DFT results

## 7 at.% F-doped silica glass (SiOF) modeled as Si36F8O68, one N2 molecule, at the bottleneck in one periodic cell, closest contact 2.69 Å between N of the gas and F of the glass, opening centred 2.49 Å from the nearest atom of the undisturbed structure
PBE0-D3(BJ) on r²SCAN+rVV10 geometries results
remark: not checked against measurements; the glass is a bond-switching model
permeation activation energy EP (maximum along the most favorable pathway through the glass, measured from the free gas): 0.19 eV
diffusion activation energy ED (maximum along the most favourable pathway through the glass, measured from the most stable site): 0.43 eV

## amorphous-phase SiO2, one HCl molecule, at the bottleneck of one simulation cell, within a ring of 7 Si and 7 O, centered 2.22 Å from the nearest atom of the unperturbed glass, shortest contact H···O 2.04 Å
rev-vdW-DF2 on r²SCAN+rVV10 geometries results
remark: not checked against measurements; a learned potential made the glass
permeation activation energy EP (maximum along the most favorable pathway through the glass, measured from the free gas): 1.40 eV
diffusion activation energy ED (maximum along the most favourable pathway through the glass, measured from the most stable site): 1.77 eV

## p-OSG (SiCOH) with 2 CH3 per 3 Si (cell composition Si27C18O45H54), one H2O molecule
PBE0-D3(BJ) on r²SCAN+rVV10 geometries results
remark: the same calculation in r2SCAN+rVV10 missed its lab check on average over such films; the glass is a bond-switching model; in some cells one of the path's saddles is unconfirmed, so the barrier may be too low, or a lower path may be missing
median permeation barrier over 5 cells (highest point on the lowest-barrier path through the glass, relative to the free gas): -0.24 eV
overall diffusion barrier along the optimal minimum-energy path (MEP) through the glass, referenced to the lowest-energy site (5-cell median): 0.20 eV

## amorphous SiC:H dielectric whose H atomic fraction is 42% (represented by Si40C44H60), one Ne atom, at the bottleneck in one periodic cell, closest contact 2.03 Å between Ne of the gas and H of the glass, opening centred 1.37 Å from the nearest atom of the undisturbed structure
r²SCAN+rVV10 results
remark: not checked against measurements; the glass is a bond-switching model
permeation activation energy EP (maximum along the most favorable pathway through the glass, measured from the free gas): 0.36 eV
diffusion activation energy ED (maximum along the most favourable pathway through the glass, measured from the most stable site): 0.49 eV
ZPE correction to the activation energy of permeation: 0.02 eV

## hydrogenated amorphous carbon (a-C:H, 36 at.% H, C96H54 cell), one Xe atom, bottleneck in one amorphous cell, ringed by 17 C atoms, centred 1.47 Å from the closest atom of the unperturbed matrix, shortest contact d(Xe–H) = 2.27 Å
r²SCAN on r²SCAN+rVV10 geometries results
remark: not checked against measurements; the glass is a bond-switching model
permeation activation energy EP (maximum along the most favorable pathway through the glass, measured from the free gas): 4.98 eV
diffusion activation energy ED (maximum along the most favourable pathway through the glass, measured from the most stable site): 4.02 eV

## low-k organosilicate glass (SiCOH) with a 1:1 CH3:Si ratio (Si22C22O33H66 supercell), one Ne atom, at the bottleneck in one periodic cell, closest contact 2.44 Å between Ne of the gas and H of the glass, opening centred 1.57 Å from the nearest atom of the undisturbed structure
rev-vdW-DF2 on r²SCAN+rVV10 geometries results
remark: not checked against measurements; the glass is a bond-switching model; what the saddle joins is unconfirmed; the barrier is only a lower bound for its path; one of the path's saddles is unconfirmed, so the barrier may be too low
permeation activation energy EP (maximum along the most favorable pathway through the glass, measured from the free gas): 0.23 eV
diffusion activation energy ED (maximum along the most favourable pathway through the glass, measured from the most stable site): 0.33 eV

## amorphous SiOC (9 at.% C, no H, modeled as Si42C10O64), one triplet O2 molecule, bottleneck of one simulation box, ring composition Si6C1O5, nearest atom of the unperturbed glass 1.7 Å from the center, minimum guest–host separation r(O···O) = 2.31 Å
r²SCAN on r²SCAN+rVV10 geometries results
remark: not checked against measurements; the glass is a bond-switching model; the search can miss sites where the gas takes an electron or reacts
permeation activation energy EP (maximum along the most favorable pathway through the glass, measured from the free gas): 2.42 eV
diffusion activation energy ED (maximum along the most favourable pathway through the glass, measured from the most stable site): 2.52 eV

## organosilicate glass (SiCOH) with 25% of the bridging O atoms replaced by CH2 (Si32C16O48H32 supercell), one triplet O2 molecule, at the diffusion bottleneck of one model cell, within a ring of 8 silicon, 2 carbon and 6 oxygen atoms, centred 1.67 Å from the nearest atom of the undistorted glass, with a closest contact of 2.32 Å between O and H
rev-vdW-DF2 on r²SCAN+rVV10 geometries results
remark: not checked against measurements; the glass is a bond-switching model; the search can miss sites where the gas takes an electron or reacts
permeation activation energy EP (maximum along the most favorable pathway through the glass, measured from the free gas): 0.55 eV
diffusion activation energy ED (maximum along the most favourable pathway through the glass, measured from the most stable site): 0.81 eV

## amorphous SiOCN (hydrogen content 11 at.%, cell composition Si40O40N18C10H14), one CO molecule, one amorphous cell, at its Si7N2O5 ring bottleneck, nearest atom 1.76 Å from the center in the gas-free matrix, minimum penetrant–matrix distance C–O 2.35 Å
rev-vdW-DF2 on r²SCAN+rVV10 geometries results
remark: not checked against measurements; the glass is a bond-switching model; for the intact gas, which may also react with the glass
permeation activation energy EP (maximum along the most favorable pathway through the glass, measured from the free gas): 2.03 eV
diffusion activation energy ED (maximum along the most favourable pathway through the glass, measured from the most stable site): 2.40 eV

## hydrogenated amorphous silicon carbon nitride (SiCN:H) with 39 at.% H (model composition Si36N22C28H54), one HF molecule, closest guest–host pair H···H at 1.96 Å, in one cell's bottleneck centred 2.38 Å from the nearest atom of the glass without the guest
rev-vdW-DF2 on r²SCAN+rVV10 geometries results
remark: not checked against measurements; the glass is a bond-switching model; for the intact gas, which may also react with the glass; the barrier is only a lower bound for its path; the top is approximate, as no saddle converged
permeation activation energy EP (maximum along the most favorable pathway through the glass, measured from the free gas): -0.22 eV
diffusion activation energy ED (maximum along the most favourable pathway through the glass, measured from the most stable site): 0.51 eV

## x = 1.5 composition of a-SiOₓ modeled by Si44O66, one H2 molecule, at the bottleneck of one simulation cell, within a ring of 10 Si and 9 O, centered 2.51 Å from the nearest atom of the unperturbed glass, shortest contact H···O 2.22 Å
r²SCAN on r²SCAN+rVV10 geometries results
remark: not checked against measurements; the glass is a bond-switching model
permeation activation energy EP (maximum along the most favorable pathway through the glass, measured from the free gas): 0.12 eV
diffusion activation energy ED (maximum along the most favourable pathway through the glass, measured from the most stable site): 0.16 eV

## amorphous-phase Si4O5N2, one NH3 molecule
rev-vdW-DF2 on r²SCAN+rVV10 geometries results
remark: not checked against measurements; a learned potential made the glass; in some cells a lower path may be missing, or one of the path's saddles is unconfirmed, so the barrier may be too low
median permeation barrier over 5 cells (highest point on the lowest-barrier path through the glass, relative to the free gas): 0.94 eV
overall diffusion barrier along the optimal minimum-energy path (MEP) through the glass, referenced to the lowest-energy site (5-cell median): 2.18 eV

## borophosphosilicate glass (Si28B6P4O75, B:P:Si = 3:2:14), one He atom, one cell's bottleneck, ring composition 5 Si, 1 B, 1 P, 7 O, center 2.16 Å from the nearest unperturbed host atom, shortest guest–host distance 2.31 Å (He–O)
rev-vdW-DF2 on r²SCAN+rVV10 geometries results
remark: not checked against measurements; the glass is a bond-switching model
permeation activation energy EP (maximum along the most favorable pathway through the glass, measured from the free gas): 0.21 eV
diffusion activation energy ED (maximum along the most favourable pathway through the glass, measured from the most stable site): 0.26 eV

## BSG dielectric containing four boron atoms per 15 silicon atoms (represented by Si30B8O72), one Ar atom
r²SCAN+rVV10 results
remark: not checked against measurements; the glass is a bond-switching model
median permeation barrier over 5 cells (highest point on the lowest-barrier path through the glass, relative to the free gas): 0.88 eV
permeation barrier including zero-point energy, from the gas phase to the top of the easiest path through the glass (median over 5 cells): 0.90 eV
overall diffusion barrier along the optimal minimum-energy path (MEP) through the glass, referenced to the lowest-energy site (5-cell median): 1.13 eV
diffusion barrier height ΔE‡ + ΔZPE (highest point of the easiest path through the glass minus the lowest site, median of 5 cells): 1.14 eV

## hydrogenated amorphous silicon carbonitride (SiCN:H) with 21% H (modelled as Si46N32C26H28), one Xe atom, at one cell's bottleneck, in a ring of 9 Si, 4 C and 5 N atoms, centred 1.3 Å from the nearest atom of the undisturbed glass, closest contact Xe to H 2.36 Å
PBE0-D3(BJ) on r²SCAN+rVV10 geometries results
remark: not checked against measurements; the glass is a bond-switching model
permeation activation energy EP (maximum along the most favorable pathway through the glass, measured from the free gas): 4.41 eV
diffusion activation energy ED (maximum along the most favourable pathway through the glass, measured from the most stable site): 3.77 eV

## amorphous HfSiO4, one He atom, at one cell's bottleneck, in a ring of 3 Hf, 4 Si and 7 O atoms, centred 1.92 Å from the nearest atom of the undisturbed glass, closest contact He to O 2.16 Å
rev-vdW-DF2 on r²SCAN+rVV10 geometries results
remark: not checked against measurements; a learned potential made the glass
permeation activation energy EP (maximum along the most favorable pathway through the glass, measured from the free gas): 0.79 eV
diffusion activation energy ED (maximum along the most favourable pathway through the glass, measured from the most stable site): 0.85 eV